Calculated properties

Compound & Symmetry & Theory & Remark & Calculated E_CBM − E_VBM over the mesh k-points only (may exceed the true Eg, taken as 0 if below 0.1 eV) [eV] \\
\hline
LiMnSn2F11 & C2/m & PBE+U & - & 2.10 \\
Ag1 Bi1 Co1 O4 & R-3, No. 148 & PBE+U & - & 0.00 \\
Ba1 F5 Mn1 & P212121, No. 19 & PBE+U & - & 1.94 \\
Ge2 Ni1 O6 Sr1 & C2/c, No. 15 & PBE+U & - & 2.90 \\
As2 Ba1 Mn2 O8 & R-3, No. 148 & r²SCAN & - & 2.16 \\
Co2 Ni1 Si2 & P-4c2, No. 116 & PBE & - & 0.00 \\
Cr6 Ge6 Tb1 & P6/mmm, No. 191 & PBE & 4f levels left out & 0.00 \\
Cr3 Fe1 Na2 O8 & C2/m, No. 12 & PBE+U & - & 0.54 \\
Ge2VO4 & P42/mbc & PBE+U & - & 0.71 \\
Mn1 Ni1 O4 V1 & Cmcm, No. 63 & r²SCAN & - & 0.16 \\
PbVB3O7 & Cmme & PBE+U & - & 1.98 \\
Ba3 Eu1 F8 & P4mm, No. 99 & PBE+U & - & 2.52 \\
Mn2 O4 Tl1 & Pnma, No. 62 & r²SCAN & - & 0.63 \\
Au1 Eu1 In4 & Cmcm, No. 63 & PBE+U & - & 0.00 \\
Ba3 La1 Ni1 O6 & R-3c, No. 167 & PBE+U & - & 0.00 \\
Fe25 Sm2 Y2 Zr1 & Cmmm, No. 65 & PBE & 4f levels left out & 0.00 \\
Ag1 Ba2 O6 V2 & I4/mmm, No. 139 & r²SCAN & - & 0.00 \\
Al1 F6 Ni1 Tl1 & P-31c, No. 163 & PBE+U & - & 3.93 \\
Cs2 F12 Mn1 Ni3 & R-3m, No. 166 & PBE+U & - & 0.71 \\
Cr1 Na3 O3 & P213, No. 198 & r²SCAN & - & 0.78 \\
Mn1 Tb8 Tl3 & P63mc, No. 186 & PBE & 4f levels left out & 0.00 \\
Eu1 Ir2 P2 & P3221, No. 154 & PBE+U & - & 0.52 \\
Co1 F6 Na1 Tl2 & P-1, No. 2 & PBE+U & - & 1.49 \\
Co1 Lu1 O7 Si2 & Cmme, No. 67 & PBE+U & - & 0.53 \\